Computed values

## TiNbV2O9F in P4/n
r2SCAN+U+rVV10 results
crystal density: 3.89 g cm⁻³
E_hull (compound itself excluded from the hull): -5 meV atom⁻¹

## MnNi2CdSn intermetallic in P3m1
r2SCAN meta-GGA results
crystal density: 8.25 g cm⁻³
E_hull (compound itself excluded from the hull): 90 meV atom⁻¹
atomization energy per atom: 3.48 eV atom⁻¹
density of states at the Fermi energy: 0.40 per eV per atom